crystal  space group  method  result  measured
ordered LiCd₀.₅Zn₀.₅P  R3m, #160  HSE  theoretical minimum direct band gap 1.78 eV; density ρ 4.07 g/cm³  -
Gd₂MnO₅  C2/m, #12  GGA-PBE  theoretical minimum direct band gap 1.67 eV  -
ordered Sr₀.₅Ca₀.₅O  Fd3̄m, #227  HSE  theoretical minimum direct band gap 4.83 eV  -
KLiSi₂O₅  Cc, #9  GGA-PBEsol  theoretical minimum direct band gap 4.24 eV  -
Mn₃Mo₃O₈  C2/m, #12  r2SCAN+U  theoretical minimum direct band gap 0.76 eV  -
Ba3BiI3  Pm-3m  GGA-PBE  theoretical minimum direct band gap 0.82 eV  -
MgBrCl  P3m1  HSE06+D3  theoretical minimum direct band gap 5.95 eV; density ρ 3.30 g/cm³; energy above the convex hull of competing phases 11 meV atom⁻¹  -
lithium perchlorate  F4̄3m, #216  HSE  theoretical minimum direct band gap 7.82 eV; density ρ 1.51 g/cm³; energy above the convex hull of competing phases 108 meV atom⁻¹  LiClO4 (Pnma): density = 2.43 g/cm³ (298 K)
LaFeMoO₆  C2/m, #12  r2SCAN+U  theoretical minimum direct band gap 2.10 eV  -
CsPbBi  Pc, #7  HSE  theoretical minimum direct band gap 1.07 eV  -
Rb₃NiO₂(O₂)₂  P1̄, #2  r2SCAN+U  theoretical minimum direct band gap 0.76 eV  -
FeO(OH)  Cm  r2SCAN+U  theoretical minimum direct band gap 1.66 eV  -